First-principles data

According to HISS, a Nᵢ-Ti_Hf pair in monoclinic hafnia (total magnetic moment 0 μB for q = +1 and 1 μB for q = 0, metastable configuration at q = +1) (remark: a lower electronic state was found; one charge is never the lowest (negative U); such barriers missed their lab check, and real ones can be far lower) has a classical electron capture barrier at charge +1 from the configuration coordinate diagram of 2.38 eV and an E_b (Marcus), electron capture, q = +1 of 1.63 eV.